First-principles data

Formula, Case, Method, Remark, P.E. w.r.t. the resting slab and a non-interacting projectile [eV]
chlorine-terminated silicon (111) surface with one Cl on each topmost atom, "one impact of a neutral 50 eV Ar atom, at the instant of maximum force on the projectile, normal incidence onto a 0 K slab, aimed 0.1 Å from the highest Si, flight line 0.10 Å from Cl (2.1 Å above the top) and 0.10 Å from Si (at the top)", RPBE on r2SCAN geometries, "not checked against measurements; one trajectory, not a mean", 26.84
uncovered amorphous Al2O3 surface, "one impact of a neutral 50 eV Ar atom, impacting along the normal, in-plane distances 0.83 Å from O (1.5 Å below the top) and 1.21 Å from Al (1.9 Å below the top), at 0 K, when the force on the projectile peaks", r2SCAN+rVV10 on r2SCAN geometries, "not checked against measurements; one trajectory, not a mean; a learned potential made the glass", 15.13
restructured amorphous Si3N4 with fluorine and NH, "one impact of a neutral 15 eV Ar atom, at the instant of maximum force on the projectile, normal incidence onto a 0 K slab, aimed 0.1 Å from the highest Si, flight line 0.69 Å from F (0.6 Å above the top) and 0.10 Å from Si (0.8 Å below the top)", r2SCAN+rVV10 on r2SCAN geometries, "not checked against measurements; one trajectory, not a mean; a learned potential made the glass", 4.89
substrate-free single-layer h-BN, "one impact of a neutral 5 eV Cl atom, incident along the normal, aimed at a point 0.1 Å from the highest B atom, on a line that passes 0.10 Å from B at the top and 1.38 Å from N at the top, slab at 0 K, at the moment of the greatest force on the projectile", r2SCAN+rVV10 on r2SCAN geometries, "not checked against measurements; one trajectory, not a mean", 2.90
(100) face of TiN with no adsorbed species, "one impact of a neutral 5 eV Cl atom, incident along the normal, aimed at a point 0.1 Å from the highest Ti atom, on a line that passes 0.10 Å from Ti 0.2 Å below the top and 0.10 Å from N 2.2 Å below the top, slab at 0 K, at the moment of the greatest force on the projectile", r2SCAN+rVV10 on r2SCAN geometries, "not checked against measurements; one trajectory, not a mean", 3.01
"F-exchanged α-quartz SiO2(0001) (9.7 geminal silanols per nm², 6.3 OH→F exchanges per nm²)", "one impact of a neutral 25 eV Ar atom, incident along the normal, aimed at a point 0.1 Å from the highest Si atom, on a line that passes 1.10 Å from F 0.1 Å above the top and 1.50 Å from O 0.4 Å below the top, slab at 0 K, at the moment of the greatest force on the projectile", PBEsol on r2SCAN geometries, "not checked against measurements; one trajectory, not a mean", 8.45
bare Ru(0001), "one impact of a neutral 35 eV Ar atom, incident along the normal, aimed at a point 0.1 Å from the highest Ru atom, on a line that passes 0.10 Å from Ru at the top and 1.48 Å from Ru 2.0 Å below the top, slab at 0 K, at the moment of the greatest force on the projectile", r2SCAN+rVV10 on r2SCAN geometries, "not checked against measurements; one trajectory, not a mean", 25.66
fluorinated m-HfO2(-111) slab with F coverage of 18.3 nm⁻², "one impact of a neutral 25 eV Ne atom, θi = 0°, b = 1.14 Å from F at +1.0 Å and 1.30 Å from Hf at −0.5 Å relative to the top, T_slab = 0 K, at max force on the projectile", r2SCAN+rVV10 on r2SCAN geometries, "not checked against measurements; one trajectory, not a mean", 5.50
free sheet of graphene, "one impact of a neutral 25 eV Xe atom, normal incidence, aim line 1.10 Å off one topmost C and 1.11 Å off a second topmost C, 0 K, frame of greatest force on the projectile", RPBE on r2SCAN geometries, "not checked against measurements; one trajectory, not a mean", 9.96